Calculated properties

| crystal | space group | system | functional | maximum first-shell bond length around silicon [Å] | volume change [%] |
|---|---|---|---|---|---|
| RuCo2NiSi8 | Cmmm | at 7.5 GPa | DFT (PBEsol) | 2.931 | -3.627 |